Formula, Case, Method, Remark, Result
CH₃ adsorbed on CoAl(110) exposing both Al and Co atoms, -, detailed balance with unit sticking on rev-vdW-DF2, this method missed its lab check on binding energies, log10(k_des/s⁻¹) at 200 °C -7.1; log10(k_des/s⁻¹) at 300 °C -3.0; log10(k_des/s⁻¹) at 400 °C -0.2
the gas-phase dissociative ionization e⁻ + Sr(O2CH) → Sr⁺ + O2CH + 2 e⁻, -, r²SCAN-D4//ωB97X-D3(BJ), not checked against measurements, 0 K thermochemical limit for the reaction 10.22 eV
non-crystalline In–Ga–Zn oxide with [In]:[Ga]:[Zn] = 1:1:2, "O atom (of a hydroxyl; neighbours Ga at 1.88 Å (which has 4 O), Zn at 2.04 Å (4 O); H at 0.981 Å; 0.98 Å from the defect) at interstitial H (charge +1; as a hydroxyl; nearest metals Ga at 2.3 Å, Zn at 2.4 Å, Ga at 2.7 Å, Zn at 2.9 Å and Ga at 3.6 Å)", HSE06 ΔSCF on r²SCAN geometries, "a learned potential made the glass; without the cell's charged background, about 0.2 eV higher per unit of positive charge", O 1s core-level binding energy shift relative to the O average in the defect-free film 1.46 eV
H atom loss from gaseous BH(CO) to form B(CO), -, B2GP-PLYP-D3(BJ)//ωB97X-D3(BJ), not checked against measurements, BDE at 0 K 4.40 eV
gas-phase ion-pair formation e⁻ + PO(OMe)2 → P(OMe)2⁺ + O⁻ + e⁻, -, B2GP-PLYP-D3(BJ)//ωB97X-D3(BJ), not checked against measurements, 0 K thermochemical limit for the reaction 10.37 eV
gas-phase reaction Ti(tBu)4 → Ti(tBu)3 + tBu, -, PBE0-D3(BJ), -, Ti-C bond length to the leaving ligand in the reactant 2.130 Å; overall Wiberg-Mayer bond order between the leaving ligand and the rest of the complex 0.78; relaxed bond stiffness (inverse compliance) of the bond being cleaved 153 N/m; net Bader charge on the leaving group in the reactant -0.47 e; D_e to unrelaxed fragments 277 kJ mol⁻¹
surface step WOF₄* + Zn* → WOF₃* + ZnF* on the (110) face of tungsten, -, r²SCAN+rVV10//rev-vdW-DF2, this method puts whole depositions too far uphill, reaction energy with each species adsorbed separately -0.52 eV
gas-phase dissociative electron attachment e⁻ + Fe(CO)4(SMe2) → Fe(CO)3(SMe2)⁻ + CO, -, r²SCAN-D4//ωB97X-D3(BJ), not checked against measurements; the double hybrid and the other functionals disagree, 0 K thermochemical limit for the reaction 0.05 eV
vapor-phase Rh(OH)₃ splitting into neutral Rh(OH)₂ and OH fragments, -, PBE0-D3(BJ)//ωB97X-D3(BJ), not checked against measurements, BDE at 0 K 2.64 eV
adsorbate-free TiN(100) versus a-Si₃N₄ with coverages of 4.3 NH₂ nm⁻² and 4.3 NH nm⁻², "initial uptake of tricarbonyl(trimethylenemethane)ruthenium after the inhibitor aniline (100 Pa; a full layer wherever it stays), precursor at 10 Pa", transition-state theory on rev-vdW-DF2//r²SCAN+rVV10 (no better than guessing on published processes), "this method missed its lab check on sticking probabilities; first steps on ideal surfaces, not a film's selectivity; one patch of a glass that a learned potential made; the limits are for a further step that takes 1 s or no time; the slab has a lower form; this approach missed its lab check on selectivity; uptake on TiN(100) is rough", lower-bound estimate of the decadic logarithm of the uptake-rate ratio of TiN(100) to Si₃N₄ at 150 °C -52.0; lower-bound estimate of the decadic logarithm of the uptake-rate ratio of TiN(100) to Si₃N₄ at 250 °C -42.5; lower-bound estimate of the decadic logarithm of the uptake-rate ratio of TiN(100) to Si₃N₄ at 350 °C -35.9; upper-bound log10 uptake-rate ratio TiN(100)/Si₃N₄ at 150 °C -46.9; upper-bound log10 uptake-rate ratio TiN(100)/Si₃N₄ at 250 °C -36.9; upper-bound log10 uptake-rate ratio TiN(100)/Si₃N₄ at 350 °C -31.4
HCl/α-Al₂O₃(11̄02) (clean surface), "coverage 0.82 per nm², intact", RPBE-D3//r²SCAN+rVV10, "not checked against measurements; at best metastable, as a reacted form is lower in r2SCAN+rVV10", binding energy to the surface (negative if bound) -0.43 eV
reaction Mo(C6H6)2* + O* → Mo(cyclo[CCHCHCHCHCH])(C6H6)* + OH* on Mo(110), -, harmonic transition-state theory on r²SCAN+rVV10//rev-vdW-DF2, the same calculation in rev-vdW-DF2 missed its lab check on barriers, "log10 of the forward rate coefficient in s⁻¹ per surface site at 200 °C, for unit coverages of the reactants -1.2; log10 of the forward rate coefficient in s⁻¹ per surface site at 300 °C, for unit coverages of the reactants 1.3; log10 of the forward rate coefficient in s⁻¹ per surface site at 400 °C, for unit coverages of the reactants 3.0; log10 of the reverse rate coefficient in s⁻¹ per surface site at 300 °C, for unit coverages of the reacting species -22.4"
2H-WS₂, "carbon at the sulfur position, 2H polytype, at the measured lattice, charge -2, atom: W with 1 C at 2.03 Å and 5 S at 2.41 to 2.43 Å, 2.0 Å from the defect", r²SCAN ΔSCF, "such values missed their lab check, which had only other elements", "W 4f binding energy shift with respect to the pristine bulk -1.16 eV; W 4f BE shift due to initial-state effects, relative to the perfect lattice -1.21 eV; ΔE_B(W 4f) due to final-state effects (vs. the pristine host) 0.05 eV"
aqueous-phase deprotonation step [MoO₂(OH)₂(H₂O)] → [MoO₃(OH)]⁻ + H₂O + H⁺, -, LC-ωPBE-D3(BJ)/SMD//B3LYP-D4 with no outer waters and a literature proton hydration energy, the same calculation in ωB97M-V/SMD missed its lab check; the method's mean absolute error on like measurements is 4.1 log units, pKa (25 °C) -0.4
amorphous InGaZnO4, "O atom (bonded to 2 In and 1 Zn; 3.47 Å from the defect) at an O vacancy (charge +2; the missing O was bonded to 1 In, 1 Ga and 1 Zn; nearest metals In at 2.1 Å, Ga at 2.3 Å, Zn at 2.4 Å, In at 3.0 Å and In at 3.4 Å)", r²SCAN, "not checked against measurements; a learned potential made the glass; without the cell's charged background, about 0.2 eV higher per unit of positive charge; with the core hole its sign may differ", initial-state ΔBE(O 1s) vs. the O mean in the defect-free film -0.13 eV; initial-state oxygen 1s core-electron binding energy minus that of the same atom without the defect 0.33 eV
vapor-phase Sb(CF₃)Cl₂ splitting into neutral SbCl₂ and CF₃ fragments, -, ωB97M-V//ωB97X-D3(BJ), not checked against measurements, BDE at 0 K 2.31 eV
single gas-phase pair of neutral He and Ta atoms, "lowest electronic state found, relative to the separate atoms", scalar-relativistic ωB97M-V, not checked against measurements, interaction energy at a separation of 0.1 Å 9053.6 eV; interaction energy at a separation of 0.125 Å 6197.1 eV; interaction energy at a separation of 0.15 Å 4438.5 eV; interaction energy at a separation of 0.2 Å 2465.0 eV; interaction energy at a separation of 0.25 Å 1491.6 eV; interaction energy at a separation of 0.3 Å 970.5 eV
low-cristobalite SiO₂(101) with 4.9 single silanol groups per square nanometre, "reaction O-Hf(NEtMe)3* + AcOH → O-Hf(NEtMe)2(OAc)* + HNEtMe (co-reactant's ligand exchange; following O-H* + Hf(NEtMe)4 → O-Hf(NEtMe)3* + HNEtMe; the grafted Hf is bonded to one O and one OH of the surface), 1.63 nm² cell", ωB97M-V//r²SCAN+rVV10, not checked against measurements; includes a rearrangement after desorption; other bonds change too, energy required to desorb the gaseous product -0.27 eV
wurtzite AlN with Y on 16.7% of the cation sites, "(0001) film at +3% biaxial strain, one quasi-random Al40Y8N48 cell, single domain", GGA-PBEsol, not checked against measurements, "e33 2.53 C/m²; e31 -0.60 C/m²; e15 -0.19 C/m²; substrate-clamped piezoelectric coefficient (e31,f) -1.89 C/m²"
wurtzite Ga₀.₇₅Sc₀.₂₅N with 16.7% La on the cation sublattice, "stress-free, one quasi-random Ga28Sc12La8N48 cell, lowest unconstrained path found for polarization reversal in 48 formula units", r²SCAN, not checked against measurements, ferroelectric switching barrier 32.1 meV per formula unit
non-crystalline In–Ga–Zn oxide with [In]:[Ga]:[Zn] = 3:1:1, "Ga atom (bonded to 4 O at 1.81 to 1.87 Å) (the lower in coupling of 2 such), defect-free, quenched sample 3", r²SCAN with semicore states, such values missed their lab check; a learned potential made the glass, C_Q (e²qQ/h) of ⁷¹Ga -12.7 MHz
"Ru_Ti in Al₃Ti(110) (Al-terminated, site depth 4.0 Å)", -, RPBE on rescaled rev-vdW-DF2 geometries, the same calculation in rev-vdW-DF2 missed its lab check on pure metals, substitution energy of Ru for Ti relative to bulk Ru and bulk Ti -0.17 eV
reaction Ni(CH2CHCH2)(Cp)* + H* → Ni(Cp)* + CH3CHCH2* on Ni/Si-terminated NiSi(111), -, harmonic transition-state theory on optB88-vdW//rev-vdW-DF2, "the same calculation in rev-vdW-DF2 missed its lab check on barriers; the barrier may be far too high, as the path may not begin at the reactant's lowest pose; only an estimate, as no saddle converged", "log10 of the forward rate coefficient in s⁻¹ per surface site at 200 °C, for unit coverages of the reactants -1.6; log10 of the forward rate coefficient in s⁻¹ per surface site at 300 °C, for unit coverages of the reactants 1.0; log10 of the forward rate coefficient in s⁻¹ per surface site at 400 °C, for unit coverages of the reactants 2.8; log10 of the reverse rate coefficient in s⁻¹ per surface site at 300 °C, for unit coverages of the reacting species -15.5"
zinc blende AlN with Y on 50% of the cation sites, "stress-free, one quasi-random Al24Y24N48 cell", GGA-PBEsol, not checked against measurements, total energy relative to the wurtzite structure 155.4 meV per formula unit
Br atom loss from gaseous TaOBr₂ to form TaOBr, -, r²SCAN-D4//ωB97X-D3(BJ), not checked against measurements; a ground state's spin is unsure, BDE at 0 K 4.65 eV
In-Zn-O in the amorphous phase (In:Zn at. ratio 1:3), "H atom (neighbours Zn at 1.74 Å (which has 3 O), Zn at 1.85 Å (4 O), In at 2.13 Å (6 O); nearest O at 2.18 and 2.34 Å) with the most spin in its sphere at interstitial H (charge 0; as H on metal; nearest metals Zn at 1.7 Å, Zn at 1.9 Å, In at 2.1 Å, In at 2.7 Å and Zn at 3.1 Å)", HSE06 on r²SCAN geometries, a learned potential made the glass; the structure isn't a minimum in HSE06; this form is never the stable one in HSE06, spin-up minus spin-down s-electron count in the atomic PAW sphere 0.202 electrons
bare Ru(0001) slab, "N atom (bonded to 2 C and Mo) of intact adsorbed Mo(NMe2)4, coverage 0.99 per nm²", r²SCAN ΔSCF on r²SCAN+rVV10 geometries, "its lab check passed, but had no case like this; the hole is probably overscreened in this small cell; a charge-transfer final state, so the main line may lie higher", "N 1s core-level binding energy (CLBE, Fermi-level reference, aligned to one measured peak) 397.76 eV"
clean Si(111)-2×2 with adatoms, "reaction SiH2Cl2(g) → SiHCl2* + H* (dissociative adsorption; SiHCl2 goes to the Si adatom and H to the Si rest atom) at an adatom and the nearest rest atom (bare Si and bare Si), 1.54 nm² cell", r²SCAN+rVV10, not checked against measurements, adsorption energy before reaction (negative if bound) -0.38 eV; energy change on going from the separated reactants to the product -1.90 eV
reaction Al(CH3)3Cl* + Cu* → Al(CH3)2Cl* + Cu(CH3)* on Cu(111), -, optB88-vdW//rev-vdW-DF2, "the same calculation in rev-vdW-DF2 missed its lab check; the saddle is only one stage's, and another may be higher; DFT didn't follow the whole path", E_a relative to separately adsorbed reactants 0.02 eV
bare monoclinic ZrO2(-111), "surface O atom (bonded to H and 2 Zr; 0.1 Å above the adsorbate-free surface's top heavy atom) beside reacted H2O2 (split into HO2 (on Zr) and H (on O)), coverage 0.75 per nm²", HSE06 ΔSCF on r²SCAN+rVV10 geometries, "its lab check passed, but had no case like this; other products may be lower", "O 1s binding energy (referenced to the vacuum level of the adsorbate-free surface, calibrated to one measured line) 536.84 eV; O 1s core-level shift with respect to the substrate line 1.66 eV"
Ga-Zn-O in the amorphous phase (Ga:Zn at. ratio 1:1), "Ga atom (bonded to 4 O; to 5 O without the defect; 3.98 Å from the defect) at interstitial H (charge -1; as H on metal; nearest metals Zn at 1.7 Å, Zn at 1.9 Å, Zn at 2.3 Å, Zn at 2.8 Å and Zn at 3.0 Å)", LAK on r²SCAN geometries, such values missed their lab check; a learned potential made the glass; usually not the lowest form at this charge; includes a lasting rearrangement of the glass, C_Q (e²qQ/h) of ⁷¹Ga -24.2 MHz
the gas-phase ion-pair formation e⁻ + SeCl4 → SeCl3⁺ + Cl⁻ + e⁻, -, PBE0-D3(BJ)//ωB97X-D3(BJ), not checked against measurements, 0 K thermochemical limit for the reaction 6.50 eV